Simulation summary

We ran PBEsol on the (010) Lu3Pt2NiBi3 surface (Imm2, #44) (6.9 Å thin film) and found that its surface energy is 1.23 J m⁻².